Simulation summary

At the GGA-PBEsol level, an Al2LaGe2(11-20) slab (P-3m1) (6.4 Å film) shows a surface energy γ of 0.98 J m⁻².
At the HSE06 level, the (110) surface of ScHfRuCo (P4mm) (4.5 Å film) (remark: doubtful: it includes the strain energy of another functional's geometry) shows a surface energy γ of 2.22 J m⁻².
At the HISS+SOC level, the (11-20) surface plane of PtB (platinum monoboride) (P-3m1) (9.2 Å film) (remark: doubtful: it includes the strain energy of another functional's geometry) shows a surface energy γ of 2.08 J m⁻².
According to HSE06, a RbCsTe3(110) slab (Cmc21) (6.8 Å film) has a surface energy γ of 0.11 J m⁻².
At the GGA-PBEsol level, the (110) surface of Cs2NaTiCl6 (Fm-3m) (14.6 Å film) shows a surface energy γ of 0.21 J m⁻².
According to MACE-MPA-0 (machine-learned potential), the (11-20) surface of TiTa6Nb2 (P-3m1) (6.9 Å film) has a surface energy γ of 2.10 J m⁻².
At the r2SCAN+rVV10 level, a Ni3IrB2(001) slab (C2/m) (12.0 Å film) shows a surface energy γ of 2.62 J m⁻².
According to SevenNet-l3i5 (machine-learned potential), the (001) surface of LaFeAl4 (Pmma) (6.9 Å film) has a surface energy γ of 0.84 J m⁻².